| Formula | Symmetry | Functional | V/N [A^3/atom] |
|---|---|---|---|
| SrMg2Si2O7 | Cmcm, no. 63 | HSE | 13.5 |
| Cs2CoH7 | Imm2, no. 44 | r²SCAN | 17.7 |
| full-Heusler Ni2MnGe | - | r²SCAN | 12.0 |
| Li3(BF4)F2 | P21/m, no. 11 | GGA-PBE | 10.0 |
| Cs3Cu2(ClO4)Cl6 | Cm | r²SCAN | 26.3 |
| Eu2IF3 | P4/nmm | r²SCAN+rVV10 | 20.9 |
| MgSeO3 | P213, no. 198 | GGA-PBE | 12.5 |
| Ta4IrB4 | C2/m, no. 12 | GGA-PBE | 11.8 |